Calculated properties

At the vdW-DF2 level, BaAu2AlGa in Pmm2 (+2.4% shear strain between [010] and [001]) shows a DOS within ~0.2 eV of EF of 0.598 states/eV per atom.
At the r²SCAN level, Na2SiSe3 in Cmc2_1 (+1% (001) biaxial strain, out-of-plane dimension fixed) shows a mh* (harmonic average over directions) of 1.065 m₀, an energy difference ΔE with respect to the unstrained lattice of 1.129 meV per atom and a mean in-plane stress (negative in compression) of 0.668 GPa.
According to GGA-PBEsol, Mo3Pt5 in P4/mmm has a mean atomic volume of 14.9 Å³/atom.
According to r²SCAN, LaFeCo in Imma (on the lattice of ScFeCo) has a DOS within ~0.2 eV of EF of 0.965 states/eV per atom, a spin polarisation of the electronic states near the Fermi level of -53.48 % and a maximum spin magnetic moment on a single atom of 2.206 Bohr magnetons.